## BaMgPdZn2 (Imm2)
r2SCAN meta-GGA results
real part of the dielectric function at 633 nm: -11
dielectric loss factor ε″ at 633 nm wavelength: 11

## Ag₂AuZn (#123)
r2SCAN meta-GGA results
real part of the dielectric function at 633 nm: -15
dielectric loss factor ε″ at 633 nm wavelength: 6.2

## VNi₁₅Sn₄ (#123)
r2SCAN meta-GGA results
real part of the dielectric function at 633 nm: -11
dielectric loss factor ε″ at 633 nm wavelength: 24

## Nb₂PtS₅ (#12)
r2SCAN meta-GGA results
real part of the dielectric function at 633 nm: 10
dielectric loss factor ε″ at 633 nm wavelength: 5.9

## La2MoC2 (P42/mnm)
r2SCAN meta-GGA results
real part of the dielectric function at 633 nm: 3.5
dielectric loss factor ε″ at 633 nm wavelength: 21

## Bi₈Te₃ (#166)
r²SCAN+rVV10 results
real part of the dielectric function at 633 nm: 0.81
dielectric loss factor ε″ at 633 nm wavelength: 52

## Sc₃Mg₃PtAu₂ (#189)
r2SCAN meta-GGA results
real part of the dielectric function at 633 nm: -7.7
dielectric loss factor ε″ at 633 nm wavelength: 13

## Mg₂Ir₅SnSi₂ (#127)
r2SCAN meta-GGA results
real part of the dielectric function at 633 nm: -3.8
dielectric loss factor ε″ at 633 nm wavelength: 14

## Hf₃ZrRh₂ (#123)
r2SCAN meta-GGA results
real part of the dielectric function at 633 nm: -7.0
dielectric loss factor ε″ at 633 nm wavelength: 19

## ScNi₈ (#139)
r2SCAN meta-GGA results
real part of the dielectric function at 633 nm: -6.4
dielectric loss factor ε″ at 633 nm wavelength: 24

## La₃Bi (#221)
r²SCAN+rVV10 results
real part of the dielectric function at 633 nm: -11
dielectric loss factor ε″ at 633 nm wavelength: 13

## LaNiAl₆ (#123)
r2SCAN meta-GGA results
real part of the dielectric function at 633 nm: 2.3
dielectric loss factor ε″ at 633 nm wavelength: 24

## LaCo₂Ga (#166)
r2SCAN meta-GGA results
real part of the dielectric function at 633 nm: -4.7
dielectric loss factor ε″ at 633 nm wavelength: 19

## Zr₆Zn₅Sn (#71)
r2SCAN meta-GGA results
real part of the dielectric function at 633 nm: 0.29
dielectric loss factor ε″ at 633 nm wavelength: 18

## YMg2Pt3 (P4/mmm)
r2SCAN meta-GGA results
real part of the dielectric function at 633 nm: -11
dielectric loss factor ε″ at 633 nm wavelength: 14

## Ta₅Nb₄In₂ (#12)
r2SCAN meta-GGA results
real part of the dielectric function at 633 nm: -1.6
dielectric loss factor ε″ at 633 nm wavelength: 24

## Y₃CuGa₃Ge₂ (#189)
r2SCAN meta-GGA results
real part of the dielectric function at 633 nm: 3.6
dielectric loss factor ε″ at 633 nm wavelength: 22

## Y₂Ir₃PtAl₄ (#115)
r2SCAN meta-GGA results
real part of the dielectric function at 633 nm: 0.19
dielectric loss factor ε″ at 633 nm wavelength: 18

## SrCeTi₂O₆ (#121)
r²SCAN+U results
real part of the dielectric function at 633 nm: 3.3
dielectric loss factor ε″ at 633 nm wavelength: 0.40

## Sc₆AsP₂Te₃ (#12)
r2SCAN meta-GGA results
real part of the dielectric function at 633 nm: 6.3
dielectric loss factor ε″ at 633 nm wavelength: 9.4

## SbSe₂ (#166)
r²SCAN+rVV10 results
real part of the dielectric function at 633 nm: 8.4
dielectric loss factor ε″ at 633 nm wavelength: 6.1

## Mg₁₆InAl₁₂ (#217)
r2SCAN meta-GGA results
real part of the dielectric function at 633 nm: -41
dielectric loss factor ε″ at 633 nm wavelength: 25

## La₄ON₂ (#166)
r²SCAN+rVV10 results
real part of the dielectric function at 633 nm: -1.9
dielectric loss factor ε″ at 633 nm wavelength: 4.3

## Y₂ScRhPd₂Sn₃ (#38)
r2SCAN meta-GGA results
real part of the dielectric function at 633 nm: 10
dielectric loss factor ε″ at 633 nm wavelength: 20